First-principles data

compound, functional, remark, splitting ΔE to the next level [meV]
"GaP:Mg ([Mg] = 4×10¹⁴ cm⁻³, ε = +0.43%)", VASP (r2SCAN), the next with an even envelope, 24.8